Calculated properties

Within HSE06 hybrid DFT, a Hg dopant on a Ga site (Hg(Ga)) in IGZO in P2/m (Ga and Zn ordered in rows, charge 0, spin 1/2, about Cs symmetry, nucleus: O with 1 Ga at 1.93 Å, 2 Zn at 2.07 Å and 1 Hg at 2.18 Å, with the most spin) is found to have a net p-electron spin within the atom's projector augmented-wave sphere of 0.231 electrons.
Within r2SCAN+rVV10, a surface Al atom (bonded to 5 O; 1.4 Å below the adsorbate-free surface's top heavy atom) beside the adsorbed product of the step OH* + EtSH → SEt* + H2O on hydroxyl-terminated α-Al2O3(0001) at a bridging OH coverage of 15.3 nm⁻² (coverage 0.73 per nm²) (remark: the product may have lower forms) is found to have a smallest bond length d(Al–O) of 1.79 angstrom and a largest bonded Al–O distance of 1.93 angstrom.
WOCl4/W(110), clean surface (coverage 0.88 per nm², intact) was studied in r2SCAN+rVV10 (remark: this method missed its lab check; partly dissociated, with a bond stretched by over 18%; at best metastable, as a reacted form is lower in r2SCAN+rVV10), where its binding energy to the surface (negative if bound) equals -5.27 eV.
NH adsorbed on N/Ti-terminated TiN(100) (1.07 nm² cell) was studied in RPBE//rev-vdW-DF2 (remark: not checked against measurements), where its integral formation energy per adsorbate at 0.9 nm⁻², NH3(g)/H2(g) references equals 0.79 eV and its integral formation energy per adsorbate at 3.7 nm⁻², NH3(g)/H2(g) references equals 0.91 eV.
Within GGA-PBEsol, the band of the bend of OH bonded to Hf and Si (mixed with the bend of OH bonded to Si; motion of the slab's own bonds; the higher in wavenumber of 2 such; 2 modes per cell) at the reacting site before the step Hf-O-H* + ZrCl4 → Hf-O-ZrCl3* + HCl (earlier: HfCl4 binds at O-H and loses Cl as HCl, then H2O replaces the grafted group's Cl with OH, releasing HCl (three times)) on α-cristobalite SiO2(101) slab bearing 4.9 single silanols (≡Si-OH) per square nanometer of surface (1.6 nm² cell) (remark: such values missed their lab check in r2SCAN+rVV10) is found to have a harmonic vibrational frequency (intensity-weighted average) of 974 cm⁻¹.
A N antisite on the Al site (N(Al)) in wurtzite aluminum nitride (in its lowest form at each charge) was studied in HSE06 hybrid DFT (remark: not checked against measurements), where its minimum eigenvalue of the elastic dipole tensor P(q = +2), electron chemical potential at the VBM (positive for a defect that expands the host) equals -20.8 eV, its elastic dipole tensor, middle principal component, q = +2, E_F at VBM, positive if the defect expands the lattice equals -20.8 eV and its highest principal component of the elastic dipole tensor, P_max (charge state +2, Fermi level at the valence band maximum, positive for expansion of the host) equals -2.4 eV.
Within rev-vdW-DF2, H2O* + F* → HF* + OH* on Rh(111) (remark: this method missed its lab check; a lower minimum lies just before the saddle) is found to have a barrier height from the separately adsorbed reactants of 0.19 eV.
polar orthorhombic (Pca21) HfO2 with Si on 6.25% of the cation sites (clamped to the polar phase's (111) plane at 0% biaxial strain, in its own lowest orientation, one quasi-random Hf30Si2O64 cell) was studied in HSE06 on r2SCAN+rVV10 geometries (remark: not checked against measurements), where its calculated energy gap (counting any defect levels) equals 6.10 eV.
R3m InGaZnO4 with Sc substituted for 6.25% of the In atoms (7.7×10²⁰ cm⁻³) (crystal with Ga and Zn in separate layers, periodic array of neutral dopants, at the undoped r2SCAN lattice, no spin-orbit coupling) was studied in TASK on r2SCAN geometries (remark: not checked against measurements), where its average energy of the resonant Sc d level in the conduction band (VBM = 0) equals 5.55 eV, its E_bottom(Sc d level in CB) − E_V equals 5.35 eV, its top of the Sc-derived d level resonant in the conduction band, referenced to E_v equals 5.69 eV, its filling fraction of the Sc d band within the conduction band equals 0.0 % and its Sc contribution to the Sc d-derived level in the conduction band equals 70 %.
Within GGA-PBEsol, an anatase TiO2 supercell of 8 formula units with 1 Ti replaced by Ca and 1 O vacancy (lowest arrangement found, stress-free, space group Cm, the ideal anatase cell's axes a ≤ b) (remark: the same calculation in PBEsol on the r2SCAN+rVV10 structure missed its lab check; the anatase cell is probably only metastable) is found to have a high-frequency dielectric constant along a of 6.00, an electronic dielectric constant ε_∞ along b of 5.27 and an ε^∞_cc of 5.54.
Within HSE06-D3(BJ)//r2SCAN+rVV10, the reaction Pb* + 2 F* → Pb vacancy + PbF2(g) at a top Pb atom (originally bonded to 7 F) on PbF2 (β polymorph), (111) surface (1.35 nm² cell) (remark: not checked against measurements; the vacancy's form may be peculiar to r2SCAN+rVV10) is found to have a desorption energy (E_des) of the etch product of 3.24 eV.
Interstitial K (K(i)) in monoclinic zirconia (in the growth that favours it most, with chemical potentials relative to the elements of -0.01 eV for K) was studied in r2SCAN with HSE06 band edges + a polaron self-interaction correction (remark: a lower state may be missing; not checked against measurements), where its defect formation energy ΔH_D,q (q = 0, E_F = E_V) equals 5.60 eV.